When the cubic Nb2VW (1 1 0) surface in #225 (t_film = 6.7 Å) is calculated with DFT-PBEsol, the vacuum work function is 4.76 eV.

When the trigonal Zr3VIn2C2 (11-20) surface in #156 (t_film = 4.9 Å) is calculated with DFT-PBEsol, the vacuum work function is 3.59 eV.

When the orthorhombic SrCuZn3 (1 0 0) surface in #63 (t_film = 6.0 Å) is calculated with DFT-r2SCAN, the vacuum work function is 3.44 eV.

When the tetragonal Co4Pt3Pd2Ni (1 1 0) surface in #123 (t_film = 7.5 Å) is calculated with DFT-r2SCAN, the vacuum work function is 4.94 eV.

When the hexagonal CaAg2In (10-10) surface in #194 (t_film = 4.1 Å) is calculated with SOGGA (remark: doubtful), the vacuum work function is 3.27 eV.

When the tetragonal Mg2IrSi2 (1 0 0) surface in #127 (t_film = 6.2 Å) is calculated with DFT-r2SCAN, the vacuum work function is 3.52 eV.

When the (100) surface of Hf2Ir in I4/mmm (6.5 Å film) is calculated with SG4, the vacuum work function is 3.58 eV.

When the MoSi2-type Au2Al (1 0 0) surface (t_film = 6.7 Å) is calculated with r2SCAN+SOC, the vacuum work function is 4.46 eV.

When a (010)-oriented slab of Hf2ZrIn3 (~13 Å slab cut parallel to {110} of the tetragonal parent structure, with Cd occupying the outermost In sites) is calculated with rMS-RPBEl, the vacuum work function is 3.78 eV.

When the (11-20) surface of MgSc2Se in R-3m (3.6 Å film) is calculated with DFT-PBEsol, the vacuum work function is 3.49 eV.

We ran DFT-r2SCAN on the (001) surface of Hf6Fe5Co in Immm (6.6 Å film) (remark: doubtful) and found that its vacuum work function is 4.50 eV.

We ran DFT-PBEsol on the (110) surface of MgYNiCu in F-43m (4.6 Å film) and found that its vacuum work function is 2.95 eV.

We ran vdW-DF3-opt1 on the tetragonal HfVGe (1 0 0) surface in #129 (t_film = 14.6 Å) and found that its vacuum work function is 4.33 eV.

When the tetragonal ScRu2P2 (1 0 0) surface in #139 (t_film = 4.0 Å) is calculated with DFT-HSE06, the vacuum work function is 4.77 eV.

We ran AM05 on a (110) film of ZrNi2Ga (about 8 Å thick, with Al for the outermost Ga) and found that its vacuum work function is 3.49 eV.

When a nanosheet of monoclinic HfTaNb2S8 in #12 (2-layer slab) is calculated with HSE06+D3(BJ), the vacuum work function is 5.62 eV.

When the (100) surface of CaCo2SiP in I4mm (5.7 Å film) is calculated with DFT (LDA), the vacuum work function is 4.17 eV.

We ran vdW-DF3-opt1 on the trigonal RhNi2Te6 (10-10) surface in #162 (t_film = 5.8 Å) and found that its vacuum work function is 5.24 eV.

We ran DFT-r2SCAN on a (101)-oriented slab of TaCu (~10 Å thick ({221} of the parent cubic lattice), outermost Cu replaced by Al) and found that its vacuum work function is 4.63 eV.

When the tetragonal Sc5AuAl4 (1 0 1) surface in #123 (t_film = 9.9 Å) is calculated with r2SCAN+SOC, the vacuum work function is 3.63 eV.

When the tetragonal Ti3Fe2Pd (1 1 0) surface in #123 (t_film = 8.1 Å) is calculated with r2SCAN+rVV10, the vacuum work function is 4.43 eV.

When the rhombohedral Co2Sb3 (10-11) surface in #167 (t_film = 10.5 Å) is calculated with DFT-r2SCAN, the vacuum work function is 4.64 eV.

We ran v2-sregTM on the (110) surface of Ta5Mo in P4/mmm (9.2 Å film) and found that its vacuum work function is 4.86 eV.

When the (010) surface of Ca2Pd2Bi in C2/c (11.3 Å film) is calculated with MS-PBEl, the vacuum work function is 3.41 eV.